bare AlN (10-10) substrate, surface N atom (bonded to 3 Al, and to Ti of the adsorbate; 0.1 Å above the adsorbate-free surface's top heavy atom) beside the adsorbed product of the step TiCl4 → TiCl3* + Cl*, surface coverage 1.08 nm⁻² by r2SCAN on r2SCAN+rVV10 geometries (remark: the product may have lower forms) -> initial-state Bader charge of N (no core hole) -2.21 e, Bader charge of N with the core hole (hole charge included) -1.69 e